Computed values

[DFT-r2SCAN] Mg7Na6 in P6/mmm, no. 191, no spin: mass density = 1.34 g/cc, E_coh per atom = 1.25 eV per atom, DOS at the Fermi level = 0.477 per eV per atom
[DFT-PBE] body-centered cubic Ag3PO4: mass density = 6.10 g/cc, E_compound − E_competing phases = 7 meV/atom, E_coh per atom = 3.98 eV per atom [expt.: density 6.37 g/cm³]
[r²SCAN+rVV10] RhO2H in P2_12_12_1, no. 19: mass density = 6.95 g/cc, E_coh per atom = 4.53 eV per atom
[r²SCAN+U] β-CoCsO2: mass density = 4.81 g/cc, E_compound − E_competing phases = -34 meV/atom